RPBE ΔSCF on r²SCAN+rVV10 geometries run on Pd(111) (clean surface), surface Pd atom (bonded to 9 Pd, and to 2 C of the adsorbate; 0.3 Å above the adsorbate-free surface's top heavy atom) beside intact adsorbed Ru(EtCp)2, surface concentration Γ = 0.95 nm⁻² (remark: its lab check passed, but had no case like this; partly dissociated, with a bond stretched by over 18%) finished: Pd 3d5/2 BE (vs. EF, one-point calibration to experiment) = 335.58 eV, XPS chemical shift of Pd 3d5/2 from the substrate component = 0.49 eV